Calculated properties

When Al3Ta3N8 (P-6) (at 15 GPa) is calculated with LDA (remark: doubtful), the minimum first-shell distance around Ta is 1.863 Å. We ran r2SCAN on TiTaAl2 (C2/m) and found that its minimum first-shell distance around Ta is 2.808 Å and its longest Ta–neighbour distance in the first coordination sphere is 2.870 Å. We ran r2SCAN on Ta3VN4O4 (Cm) and found that its minimum first-shell distance around Ta is 1.871 Å and its longest Ta–neighbour distance in the first coordination sphere is 2.285 Å. When yttrium tantalate (YTaO4) (P2_1) is calculated with PBEsol, the minimum first-shell distance around Ta is 1.969 Å and the longest Ta–neighbour distance in the first coordination sphere is 2.147 Å. We ran r2SCAN+D3(BJ) on HfTaSi2O8 (C2/m) and found that its minimum first-shell distance around Ta is 1.954 Å and its longest Ta–neighbour distance in the first coordination sphere is 2.062 Å. When ordered Ta0.5Nb0.5MoAs2 (Pm) is calculated with PBE, the minimum first-shell distance around Ta is 2.582 Å and the longest Ta–neighbour distance in the first coordination sphere is 2.779 Å. When Sr4RhTaO8 (C2/m) is calculated with PBEsol, the minimum first-shell distance around Ta is 1.939 Å and the longest Ta–neighbour distance in the first coordination sphere is 1.992 Å.